{"compound": "Cu2HgSnSe2S2", "space_group": "C2", "system": "at 300 K", "method": "r2SCAN meta-GGA", "cubic-to-harmonic force ratio in percent at classical thermal displacements": 24, "four-phonon scattering as a percentage of all scattering of heat-carrying phonons": 24, "coherence contribution to lattice thermal conductivity in percent": 5}